DFT results

When Y4Ga2O [P21/m] is calculated with r2SCAN meta-GGA, the ρ is 4.968 g/cm³, the mean nearest-neighbour distance is 2.417 angstrom, the lattice parameter a is 6.375 angstrom, the b lattice parameter is 6.754 angstrom, the lattice parameter c is 8.398 angstrom and the cell angle beta (conventional cell) is 109.1 deg.

When Va_Ta⁰ in tetragonal VTaO4 [I41md, tetragonal] (36-atom cell) is calculated with HSE06 hybrid DFT (remark: doubtful), the calculated widest gap in the density of states around E_F is 1.967 eV.

When a (110) slab of plattnerite (PbO2) (10.6 Å film) is calculated with HSE06 hybrid DFT (remark: doubtful: it includes the strain energy of another functional's geometry), the γ_surf is 0.78 J/m^2.

When bulk CdSe (sphalerite, F-43m) is measured, the band gap is 1.7 eV (300 K, direct). We ran PBE0@PBE on a zinc-blende CdSe(110) slab (4.3 Å film) and found that its calculated band-gap energy is 3.44 eV.

When the (100) surface of Pd5Sn [C2/m] (12.4 Å film) is calculated with DFT (PBEsol), the work function Φ is 4.72 eV.

We ran HSE06 hybrid DFT on cubic SrSiO3 [Pm-3m, cubic] and found that its calculated widest gap in the density of states around E_F is 4.693 eV and its calculated energy separation between the highest filled and lowest empty states is 4.693 eV.

When tetragonal RbIn4I5 [I4/m, tetragonal] is calculated with HISS, the average electron effective mass is 0.39 m₀.

When N_O in tetragonal ZrTi2PdO [I4/mcm, tetragonal] (1 in 6) is calculated with HISS, the DOS near E_F (about ±0.4 eV) is 0.549 states/eV per atom.

We ran r²SCAN+rVV10 on Sb_Se (4-fold site) in monoclinic PbCd3Se2Te2 [Cm, monoclinic] (1 in 8) (remark: doubtful) and found that its calculated widest gap in the density of states around E_F is 0.303 eV.

When Pd_W⁰ in tetragonal MgWPd6 [P4/mmm, tetragonal] (32-atom cell, from the pure elements) is calculated with r²SCAN-L (remark: doubtful: it includes the strain energy of another functional's geometry), the E_form is -0.26 eV.

We ran DFT (PBEsol) on Sc4S [R-3m] and found that its DOS near E_F (about ±0.4 eV) is 1.333 states/eV per atom.

When In_Sn in orthorhombic MnZnSnO4 [Imma, orthorhombic] (1 in 4) is calculated with r2SCAN meta-GGA, the DOS near E_F (about ±0.4 eV) is 0.179 states/eV per atom, the net spin magnetization integrated over the cell is 0.015 Bohr magnetons and the maximum spin magnetic moment on a single atom is 4.306 Bohr magnetons.

We ran DFT (PBEsol) on the (110) surface of MoFe4 [I4/m] (13.5 Å film) and found that its γ_surf is 3.21 J/m^2.

When a tetragonal Co2Pt(110) slab [I4/mmm, tetragonal] (7.4 Å film) is calculated with r2SCAN meta-GGA, the γ_surf is 2.23 J/m^2.

When a tetragonal La3ZnIn2(110) slab [P4/mmm, tetragonal] (10.6 Å film) is calculated with r²SCAN+rVV10+SOC, the work function Φ is 3.03 eV.

When orthorhombic HfSnZnN [Cmcm, orthorhombic] is calculated with PET-OMAD-S (machine-learned potential), the volume per atom is 17.8 Å³/atom.

When rhombohedral Rb2K2BeAs2 [R-3m, rhombohedral] is calculated with r2SCAN meta-GGA, the volume per atom is 36.6 Å³/atom.

When rhombohedral ScHf2Zr4 [R-3m, rhombohedral] is calculated with HSE06 hybrid DFT (remark: doubtful: it includes the strain energy of another functional's geometry), the ΔH_f is 0.01 eV atom⁻¹.

We ran AM05 on tetragonal BaCaLa [P4/nmm, tetragonal] and found that its DOS near E_F (about ±0.4 eV) is 1.361 states/eV per atom.

We ran r2SCAN meta-GGA on a neutral C interstitial in Ti8GaC4 [I4/m] (26-atom cell) and found that its DOS near E_F (about ±0.4 eV) is 0.502 states/eV per atom.

When a neutral Pd vacancy (next to 8 Pd and 4 Ti) in ScTiPd6 [P4/mmm] (32-atom cell) is calculated with r²SCAN+rVV10 (remark: doubtful), the DOS near E_F (about ±0.4 eV) is 0.433 states/eV per atom.

When a trigonal MgTlO6I(11-20) slab [P312, trigonal] (10.4 Å film) is calculated with DFT (PBEsol), the γ_surf is 1.12 J/m^2.

We ran mBEEF on monoclinic Pd3Ag2Al [C2/m, monoclinic] and found that its DOS near E_F (about ±0.4 eV) is 0.255 states/eV per atom.

When monoclinic Pt3Pd7 [C2/m, monoclinic] is calculated with PET-OMat-S (machine-learned potential) (remark: without LO-TO splitting), the highest Γ-point phonon frequency is 208 1/cm.

We ran HSE06 hybrid DFT on tetragonal TiNb2Sn [P42/mmc, tetragonal] (remark: doubtful: the average over energy may be far from the value at the Fermi level itself, and can even change the other way) and found that its DOS near E_F (about ±0.4 eV) is 0.914 states/eV per atom.

When a slab model of the (10-10) surface of FeCo4Pt (about 10 Å thick, with Pd for the outermost Co) is calculated with r2SCAN meta-GGA, the DOS near E_F (about ±0.2 eV) is 0.646 states/eV per atom, the spin polarization around the Fermi energy is -57.36 % and the maximum spin magnetic moment on a single atom is 3.329 Bohr magnetons.

When Ga_Ti in hexagonal Ti3Se4 [P63/m, hexagonal] (8.33% Ga) is calculated with WC, the DOS near E_F (about ±0.4 eV) is 0.697 states/eV per atom.

We ran DFT-LDA on a tetragonal NiAlNO(101) slab [P4/nmm, tetragonal] (15.6 Å film) (remark: doubtful: it includes the strain energy of another functional's geometry) and found that its γ_surf is 0.95 J/m^2.

We ran r2SCAN meta-GGA on the (110) surface of TiTa2NbC4 [P4mm] (8.8 Å film) and found that its γ_surf is 1.63 J/m^2.

When a slab model of the (10-10) surface of Mg5Cu (about 9 Å thick ({11-20} on the underlying hexagonal axes)) is calculated with DFT (PBEsol), the lattice parameter a is 4.819 angstrom, the b lattice parameter is 5.299 angstrom, the mean nearest-neighbour distance is 2.906 angstrom and the vertical height h between the lowest and highest atoms is 7.641 angstrom.

When a neutral Si interstitial in Ge2Si3 [Imma] (50-atom cell, Ge-rich) is calculated with DFT-LDA (remark: doubtful: it includes the strain energy of another functional's geometry), the E_form is 3.30 eV.

We ran HSE06 hybrid DFT on Cu_Mg⁰ (next to 5 Cu and 3 Ir) in trigonal Mg3IrCu2 [P-3m1, trigonal] (48-atom cell, from the pure elements) (remark: doubtful: it includes the strain energy of another functional's geometry) and found that its E_form is 0.79 eV.